r2SCAN+rVV10//rev-vdW-DF2 predicts that CH₃CNCH₂ adsorbed on δ-Ni₂Si(100) (b < a < c setting) with Ni termination (remark: the same calculation in rev-vdW-DF2 missed its lab check) has a formation energy w.r.t. CH₄(g) + NH₃(g) + H₂(g) of 3.51 eV.
a collision-limit estimate on ωB97M(2)//PBE0-D3(BJ) gives the gas-phase reaction GaMe2Et → GaMeEt + Me (remark: not checked against measurements) a log10(k∞,max/s⁻¹) at 200 °C of -17.4, a log10(k∞,max/s⁻¹) at 300 °C of -11.2 and a log10(k∞,max/s⁻¹) at 400 °C of -6.9.
LAK on r2SCAN geometries predicts that an O atom (bonded to 2 In and 2 Zn; 2.65 Å from the defect) at interstitial H (charge -1; as H on metal; nearest metals In at 1.8 Å, Zn at 2.0 Å, Zn at 2.4 Å, Zn at 2.5 Å and In at 3.2 Å) in amorphous InGaZnO₄ with a low mass density of 5.24 g cm⁻³ (remark: such values missed their lab check; a learned potential made the glass; usually not the lowest form at this charge) has a nuclear quadrupole coupling constant C_Q of ¹⁷O of -1.85 MHz.
PBE0-D3(BJ)//ωB97X-D3(BJ) predicts that IrH(CO)₂⁻ formation through loss of neutral CO in DEA to gaseous IrH(CO)₃ (remark: not checked against measurements) has a thermodynamic threshold energy at 0 K of 0.41 eV.
ωB97M-V/SMD//B3LYP-D4 with no outer waters predicts that the aqueous conversion of [Ca(HO2)(OH)(H2O)5] (distorted pentagonal bipyramidal, singlet, ligand bound by 1 OH, protonated at coordinated O) to [Ca(HO2)(OH)(H2O)4] (pentagonal bipyramidal, singlet, ligand bound by 1 O and 1 OH, protonated at coordinated O) (balanced by liquid water; ligand, in any protonation state: peroxide) (remark: not checked against measurements) has a standard-state Gibbs free energy change (25 °C) of -0.7 kJ/mol.
r2SCAN+rVV10 gives a free-standing (100) film of 6 cation layers cut from polar orthorhombic (Pca21) ZrO2 (polar axis c, with 1 HCl taken up on each face per 26 Å² cell) (remark: the same calculation in HSE06 missed its lab check; sensitive to the arrangement of H; the k-mesh can miss a band edge) a depth of the bulk valence band maximum below the average of the two surface vacuum levels of 8.44 eV.
transition-state theory on ωB97M(2)//PBE0-D3(BJ) gives the gas-phase reaction SiH3(OtBu) → SiH2 + tBuOH (remark: not checked against measurements) a log10 of the high-pressure-limit rate constant in s⁻¹ at 200 °C of -21.9, a log10 of the high-pressure-limit rate constant in s⁻¹ at 300 °C of -15.7 and a log10 of the high-pressure-limit rate constant in s⁻¹ at 400 °C of -11.3.
HSE06 on r2SCAN geometries gives an O atom (bonded to 2 In, 1 Ga and 1 Zn; 3.67 Å from the defect) at interstitial H (charge -1; as H on metal; nearest metals Ga at 1.7 Å, Zn at 2.0 Å, Zn at 2.4 Å, Zn at 2.8 Å and Zn at 3.2 Å) in amorphous In-Ga-Zn-O (In:Ga:Zn = 2:1:3) (remark: such values missed their lab check; a learned potential made the glass; usually not the lowest form at this charge) a nuclear quadrupole coupling constant C_Q of ¹⁷O of 2.68 MHz.
CCSD(T)//ωB97X-D3(BJ) predicts that the gas-phase dissociative electron attachment e⁻ + Se(OH)(OMe) → Se(OMe) + OH⁻ (remark: not checked against measurements) has a thermodynamic threshold energy at 0 K of 1.12 eV.
r2SCAN with HSE06 band edges gives substitutional potassium on the barium site in tetragonal barium titanate (space group No. 99) (μi = μi(pure element) for every species) (remark: the perfect host is probably unstable at 0 K; not checked against measurements) a formation energy (EF = Eg/2) of 3.54 eV and a thermodynamically stable charge state at EF = E_VBM + Eg/2 of -1 e.
ωB97X-D3(BJ) predicts that gaseous GeHFCl2⁻ (doublet, anion of: dichlorofluorogermane) has a Hirshfeld ρs(F) of 0.03 and a Hirshfeld spin on each Cl of 0.19.
harmonic transition-state theory on optB88-vdW//rev-vdW-DF2 gives the reaction O2* → 2 O* on Si-terminated IrSi(011) (axes b < a < c) (remark: the same calculation in rev-vdW-DF2 missed its lab check on barriers; it probably has a faster way to split) a log10(k1/s⁻¹), forward step, T = 200 °C of 13.0, a log10(k1/s⁻¹), forward step, T = 300 °C of 13.1, a log10(k1/s⁻¹), forward step, T = 400 °C of 13.1, a 300 °C reverse rate constant per site at unit coverages, log10(k/s⁻¹) of -6.7 and a log10 of the reactive sticking coefficient at 300 °C of 0.0.
HSE06+D3(BJ)//r2SCAN+rVV10 predicts that the clean MgO(100) surface with an adsorbed Mo_6 cluster (best structure from the search, no reaction with the substrate) (remark: the same calculation in r2SCAN+rVV10 missed its lab check) has an energy gain per atom on clustering of isolated adatoms (positive if clustering is favorable) of 2.24 eV, a mean adsorption energy per atom relative to free atoms (positive = exothermic) of 3.09 eV and a dissociation energy into adsorbed 4-atom and 2-atom clusters of 2.64 eV.
optB88-vdW//rev-vdW-DF2 predicts that the CH₃C(CH₂)CHC(CH₃)CH₂O + O → CH₃C(CH)CHC(CH₃)CH₂O + OH reaction with all species adsorbed on Ru(0001) (remark: not checked against measurements) has a reaction energy with each species adsorbed separately of 0.23 eV.
r2SCAN+rVV10 predicts that polar orthorhombic (Pca21) HfO₂ with In on 6.25% of the cation sites and compensating vacancies on 1.56% of the O sites ((111) film, -2% biaxial strain, one Hf₃₀In₂O₆₃ SQS) has an effective coordination number of In of 6.2, a d_mean(In), bond length of 2.168 Å, an effective coordination number of Hf of 6.7, a d_mean(Hf), bond length of 2.115 Å, an effective coordination number of O of 3.4 and a d_mean(O), bond length of 2.117 Å.
r2SCAN+rVV10 gives one Xe atom in hydrogenated silicon nitride glass (SiN:H, H atomic fraction 20%) represented by Si₄₄N₆₂H₂₆ (lowest-energy site in one cell, centered 3.12 Å from the nearest atom of the pristine glass, shortest contact Xe–H 3.12 Å) (remark: not checked against measurements; the glass is a bond-switching model) a binding energy of the dissolved species in the host (free gas as zero, negative if bound) of -0.50 eV and a zero-point energy correction to the solution energy of 0.01 eV.
DFT (r2SCAN) predicts that the C11b WSi₂ (-1 1 -10)/(1 0 1) 56° asymmetric grain boundary (remark: a lower structure may exist) has a largest interstitial void radius (void center to nearest nucleus) of 2.20 Å.
RPBE on rescaled rev-vdW-DF2 geometries gives inward diffusion of F at the Si-terminated CoSi2(111) surface (2.0 F atoms/nm², from its most stable site up to 2.58 Å deep to that 2.58 to 5.16 Å deep) (remark: not checked against measurements; the thin clean slab is slightly more stable with its upper planes slid) an effective barrier for the overall process, ZPE not included of 0.56 eV.
r2SCAN + one-dimensional multiphonon theory with HSE06 coupling gives iridium in an interstitial position in alpha-alumina (total spin moment of 1 μB in the 0 charge state and 0 μB in the -1 charge state, with a metastable structure in the 0 charge state) (remark: one charge is never the lowest (negative U); such values missed their lab check badly, and real capture can be far faster) an electron trapping cross-section at 300 K, direct multiphonon mechanism, trap charge 0 before capture of 1.6e-18 cm².
optB88-vdW//rev-vdW-DF2 gives HCN on Al-terminated RuAl(100) (remark: the same calculation in rev-vdW-DF2 missed its lab check) an energy of adsorption (negative = exothermic) of -1.50 eV and a formation energy w.r.t. CH₄(g) + NH₃(g) + H₂(g) of 1.59 eV.
r2SCAN+rVV10//rev-vdW-DF2 gives adsorbed H₂ on the iridium (111) surface already bearing 2.5 methylcyclopentadienyl groups per square nanometer (A = 1.61 nm²) (remark: the same calculation in rev-vdW-DF2 missed its lab check on clean surfaces; the clean surface's cell may differ in width) a weakening of adsorption relative to the clean surface (positive if weaker) of -0.01 eV.
HSE06 on r2SCAN geometries gives rhombohedral InGaZnO₄ (R3m) with Mg substituting for 11.1% of the Zn (1.4×10²¹ dopants per cm³) (crystal with separate Ga and Zn layers, neutral dopants in a periodic supercell, undoped r2SCAN lattice parameters, without SOC) (remark: not checked against measurements) a conduction band velocity renormalization v/v_undoped at the nominal Fermi level for one electron per dopant (corrected for Brillouin-zone folding) of 0.99, an unfolded conduction-band spectral weight at the Fermi level expected for one electron per dopant of 100 %, a magnesium admixture in the conduction band at the level reached if each dopant gave one electron of 0.2 % and a projected weight of the undoped conduction band on the atom to be replaced, at the level one electron per dopant would reach of 0.9 %.
DD-PBE0 predicts that O interstitial in amorphous In-Zn-O (In:Zn = 2:1) (Fermi level at the CBM, chemical potential set by ½O₂, site forming a peroxide-type O–O dimer in the 0 charge state, with In neighbors at 2.17 and 2.18 Å from one atom and 2.14 and 2.26 Å from the other) (remark: a learned potential made the glass; not checked against measurements, and a related check on crystals missed; a single hole may be bound too weakly; one site in one model) has an E_f (q = -1) of 0.28 eV.
CCSD(T)//ωB97X-D3(BJ) predicts that the gas-phase ion-pair formation e⁻ + iPr-fmd → CH3CHNCHNCH(CH3)2⁺ + CH3⁻ + e⁻ (parent molecule: the neutral radical of the N,N'-diisopropylformamidinato ligand) (remark: not checked against measurements) has a thermodynamic threshold energy at 0 K of 9.58 eV.
r2SCAN+rVV10 on r2SCAN geometries gives the recoil ejection of SiF from the surface of F-modified H-Si(111) (originally one H on each top Si, 5.2 F/nm² in place of H) (outward momentum normal to the surface imparted to the entire SiF moiety, attached via 3 Si–Si bonds with its Si lying 1.62 Å beneath the topmost atom, 1.15 nm² simulation cell, 0 K) (remark: the same calculation in r2SCAN missed its lab check on differences between elements' cohesive energies) a frozen-geometry removal energy E_rem of neutral SiF of 6.36 eV.
rev-vdW-DF2 gives an ordered monolayer of the silanetriol C7H10O3Si (O-H* + R-Si(OH)3 → O-Si(OH)2R* + H2O, R = benzyl) on α-cristobalite SiO2(101) with 4.9 single silanols per nm² (remark: not checked against measurements; the silanes aren't cross-linked; a small difference, which magnifies errors) a reaction energy per additional molecule as coverage goes from 2.45 to 4.90 nm⁻² (negative if favourable) of -0.7 eV.
RPBE//r2SCAN+rVV10 gives the reaction SiH4(g) → SiH3* + H* (dissociative adsorption; SiH3 goes to the As atom and H to the Si atom) at the two atoms of one dimer (bare Si and bare As) on clean (001) surface of silicon with 2×1 periodicity (surface supercell of 2.36 nm²) (remark: not checked against measurements) an adsorption energy before reaction (negative if bound) of 0.27 eV and an E(product) − E(separated reactants) of -0.71 eV.
transition-state theory on rev-vdW-DF2//r2SCAN+rVV10 gives the reaction HfCp(NMe2)3 → C11H22HfN3* + H* (by C-H scission; HfCp(NMe2)3 = (cyclopentadienyl)tris(dimethylamido)hafnium) at a full inhibitor layer of butylphosphonic acid (bound by BuPO3H2 → PC4H10O3* + ½ H2; 5.4 per nm²), less one molecule per cell, on pristine Cu(111) (A = 1.48 nm², P = 10 Pa) (remark: not checked against measurements; a surface atom is drawn up, over an unknown barrier; from a constrained structure, not a true saddle; the inhibitors move aside, over an unknown barrier; the reference layer relaxed to a lower form; with estimated vibrations) a log10 of the rate constant from the adsorbed state in s⁻¹ at 250 °C of -14.2.
DFT (r2SCAN) predicts that the NbOI₂-type NbOCl₂ monolayer (ε_biaxial = +2%, nonpolar geometry using the polar state's lattice vectors) (remark: not checked against measurements) has an energy referenced to the polar configuration of 194.31 meV per 8-atom cell.
HSE06 ΔSCF predicts that a Si atom (bonded to 1 O at 1.74 Å, 1 Si at 2.33 Å and 1 Ge at 2.44 Å; 3.1 Å from the defect's centre; 0.8 Å into the amorphous SiO2 from the interface) at an O vacancy with added F (charge -1; 3.8 Å into the amorphous SiO2 from the interface) in a stack of SiO2 on Si0.75Ge0.25(001) strained to Si (remark: atoms' shifts narrowly missed their lab check; one small model of the interface; the alloy is an ordered stand-in; the frozen core made Si's shifts 12% too large in test molecules; includes this model's interface dipole) has an EB(Si 2p) − ⟨EB⟩(Si 2p inside defect-free Si₀.₇₅Ge₀.₂₅) of -0.66 eV.
rev-vdW-DF2 predicts that H2Se adsorbed on bare Co(0001) (coverage 1.19 per nm², reacted: split into Se (on Co) and 2 × H (on Co), 2 Se-H bonds opened) (remark: the same calculation in r2SCAN+rVV10 missed its lab check; other products may be lower) has an energy of reactive adsorption from the gas phase, negative for exothermic adsorption of -3.34 eV.
r2SCAN+rVV10 predicts that polar orthorhombic (Pca21) HfO2 with Y on 6.25% of the cation sites, Sc on 6.25% of the cation sites and compensating vacancies on 3.12% of the O sites (stress-free, one quasi-random Hf28Y2Sc2O62 cell) has a volume per cation site of 33.48 Å^3 and a mean polar shift of the anions from ideal fluorite positions of 0.252 Å.